Formula	Space group	Theory	Computed lowest direct bandgap [eV]
Fe2(OH)3Cl	Pm	r2SCAN+rVV10	0.88